DFT results

With r2SCAN+rVV10, we obtain for a free-standing (001) film of 6 cation layers cut from polar orthorhombic (Pca21) Hf0.5Zr0.5O2 (polar axis c, Hf and Zr in alternate planes, with 2 H2O taken up on each face per 26 Å² cell, faces named by its polarization as cut) (remark: not checked against measurements; the film left that phase as it relaxed, and what it became depends on the search) a mean cation–O bond length for 2-coordinate O on the positively polarized surface of 2.01 Å, a mean Bader charge qB of μ_2-O at the surface on the positive side of the polarization of -1.26 e, a mean cation–O bond length for 4-coordinate O on the positively polarized surface of 2.18 Å, a mean Bader charge qB of μ_4-O at the surface on the positive side of the polarization of -1.36 e, an average M–OH bond length for OH attached to 1 metal center at the P+ surface of 2.10 Å and an average net Bader charge of 1-fold cation-coordinated OH at the positive polar surface of -0.67 e.
Calculations on a freestanding (001)-oriented HfO2 thin film 12 cation layers thick, cut from the ferroelectric orthorhombic Pca2_1 phase (bare slab, polar direction along c, face labels follow the polarization of the bulk-truncated structure) with r2SCAN+rVV10 (remark: not checked against measurements; the film left that phase as it relaxed, and what it became depends on the search; the phase may yet survive in DFT; a lower form may have been missed) yield a mean cation–O bond length for 2-coordinate O on the positively polarized surface of 2.02 Å, a mean Bader charge qB of μ_2-O at the surface on the positive side of the polarization of -1.27 e, a mean cation–O bond length for 3-coordinate O on the positively polarized surface of 2.06 Å, a mean Bader charge qB of μ_3-O at the surface on the positive side of the polarization of -1.29 e, a mean cation–O bond length for 4-coordinate O on the positively polarized surface of 2.26 Å and a mean Bader charge qB of μ_4-O at the surface on the positive side of the polarization of -1.35 e.
With r2SCAN+rVV10, we obtain for a freestanding (001)-oriented ZrO2 thin film 6 cation layers thick, cut from the ferroelectric orthorhombic Pca2_1 phase ([001] polar axis, 1×2 in-plane cell, 3 OH⁻ per 53 Å² cell bound to the positive side, each balanced by one H⁺ bound to the negative side) (remark: not checked against measurements) a mean cation–O bond length for 2-coordinate O on the positively polarized surface of 2.00 Å, a mean Bader charge qB of μ_2-O at the surface on the positive side of the polarization of -1.28 e, a mean cation–O bond length for 3-coordinate O on the positively polarized surface of 2.08 Å, a mean Bader charge qB of μ_3-O at the surface on the positive side of the polarization of -1.31 e, a mean cation–O bond length for 4-coordinate O on the positively polarized surface of 2.22 Å and a mean Bader charge qB of μ_4-O at the surface on the positive side of the polarization of -1.36 e.
Calculations on a free-standing rutile (P42/mnm) TiO2(101) slab with 6 cation layers (2×1 slab model with a 50 Å² cross section, 3 H2O added to each of its two faces) with r2SCAN+rVV10 (remark: not checked against measurements; sensitive to the arrangement of H) yield an average M–O_2c bond length at the lower-vacuum-level surface of 1.83 Å, a mean Bader partial charge of O with cation coordination number 2 at the lower-vacuum-level termination of -1.10 e, an average M–O_3c bond length at the lower-vacuum-level surface of 1.98 Å, a mean Bader partial charge of O with cation coordination number 3 at the lower-vacuum-level termination of -1.19 e, an average bond length d of OH with 1 cation neighbor on the lower-vacuum-level side of 1.92 Å and an average partial charge (Bader) on OH attached to 1 cation on the face where the vacuum level is lower of -0.61 e.
With r2SCAN+rVV10, we obtain for an unsupported 7-cation-layer slab model of the (10-10) surface of α-Ga2O3 (corundum, R-3c) (clean slab, indexed to a 5.0 × 5.0 × 13.4 Å bulk cell) (remark: not checked against measurements) a mean cation–O bond length for 2-coordinate O at the surface of 1.82 Å, an avg. Bader charge of surface O (CN = 2) of -1.22 e, a mean cation–O bond length for 3-coordinate O at the surface of 1.95 Å, an avg. Bader charge of surface O (CN = 3) of -1.24 e, a mean cation–O bond length for 4-coordinate O at the surface of 2.02 Å and an avg. Bader charge of surface O (CN = 4) of -1.31 e.